{"formula": "monoclinic ordered Na₀.₂₅Li₁.₇₅O", "sg": "Cm", "xc": "WC", "calculated bandgap [eV]": 4.30}
{"formula": "orthorhombic Zr₂CrSi₆", "sg": "C222", "case": "-3.6% biaxial strain in the (100) plane", "xc": "PBE", "average DOS within approximately ±0.2 eV of the Fermi level [states/eV per atom]": 0.292, "strain energy [meV atom⁻¹]": 45.52, "average in-plane normal stress (+ tensile, − compressive) [GPa]": -14.46}
{"formula": "ZrPtSe₃Te", "case": "two-dimensional (2D) nanosheet, -2% biaxial strain in its plane", "xc": "PBE", "electron work function [eV]": 4.34}
{"formula": "trigonal WAsBr", "sg": "P3m1", "xc": "MACE-MPA-0 (machine-learned potential)", "remark": "doubtful: it includes the strain energy of another functional's geometry", "formation enthalpy [eV/atom]": 0.15}